DFT results

When monoclinic SnSiGe4N8 in C2/m, no. 12 is calculated with RPBE (remark: doubtful: it includes the strain energy of another functional's geometry), the alloy formation enthalpy from the Imma parent compounds SnGe2N4 and SiGe2N4 is 30.82 meV/atom.